First-principles data

1. B7N3P3As (Imm2), +1.6% uniaxial strain along [001]: GGA-PBEsol mean atomic volume 9.3 Å³/atom
2. Ca$_2$ScO$_3$F (P4/nmm): GGA-PBEsol computed band gap 3.77 eV
3. pyrochlore Bi2Sn2O7 (Fd-3m): TM mean atomic volume 13.8 Å³/atom
4. NS$_2$ (P4$_2$nm), under 8 GPa pressure: PBEsol+D3 computed minimum direct energy gap 1.145 eV